With DFT (PBEsol), we obtain for ZrSc in No. 59 a rise of pressure for each kelvin at fixed volume and 300 K by PBEsol of 1.55 MPa/K.
With DFT (PBEsol), we obtain for Tc3Zr3Si2B in No. 189 a rise of pressure for each kelvin at fixed volume and 300 K by PBEsol of 3.87 MPa/K.
Calculations on Th2Ge in No. 140 with DFT (PBEsol) yield a rise of pressure for each kelvin at fixed volume and 300 K by PBEsol of 1.93 MPa/K and an absolute value of the change of pressure for each kelvin at fixed volume and 300 K by PBEsol of 1.93 MPa/K.
With DFT (PBEsol), we obtain for LaOsSi3 in I4mm a rise of pressure for each kelvin at fixed volume and 300 K by PBEsol of 3.09 MPa/K.
With DFT (PBEsol), we obtain for PaAs in No. 225 a rise of pressure for each kelvin at fixed volume and 300 K by PBEsol of 2.31 MPa/K and an absolute value of the mean linear thermal expansion at 300 K by PBEsol of 6.2 10⁻⁶/K.
With DFT (PBEsol), we obtain for KNaTm2Pb4 in P4/mmm a rise of pressure for each kelvin at fixed volume and 300 K by PBEsol of 2.49 MPa/K and an adiabatic warming under pressure at 300 K by PBEsol of 15.0 K/GPa.
With DFT (PBEsol), we obtain for CsCl-type ZnHo a rise of pressure for each kelvin at fixed volume and 300 K by PBEsol of 2.37 MPa/K and an absolute value of the change of pressure for each kelvin at fixed volume and 300 K by PBEsol of 2.37 MPa/K.
Calculations on GaNbScC in No. 186 with DFT (PBEsol) yield a rise of pressure for each kelvin at fixed volume and 300 K by PBEsol of 2.98 MPa/K.